Calculated properties

SrLa3Ga4Al2 (Amm2)
functional: DFT (r2SCAN)
formation energy: -0.60 eV per atom

La<sub>3</sub>KP<sub>2</sub>Te<sub>2</sub> (R-3m)
functional: r2SCAN+rVV10
formation energy: -1.75 eV per atom

chalcopyrite BeSiP<sub>2</sub>
functional: r2SCAN+rVV10
formation energy: -0.45 eV per atom

Mo2O5Cl2 (P-1)
functional: r2SCAN+D4
formation energy: -1.82 eV per atom